PBEsol on HSE06 geometries run on monoclinic HfO2 (space group P21/c), Pd on Hf's site, charge -1, spin 1/2, about C1 symmetry, nucleus: O with 1 Pd at 1.97 Å and 2 Hf at 2.02 to 2.11 Å, 1.97 Å from the atom with the most spin finished: ¹⁷O isotropic hyperfine coupling constant = -13.9 MHz, anisotropic ¹⁷O hyperfine coupling constant b (A∥ = a + 2b) = -4.58 MHz, ¹⁷O nuclear quadrupole coupling e²Qq/h = -5.84 MHz, atomic spin population (Voronoi partitioning) = 0.026 electrons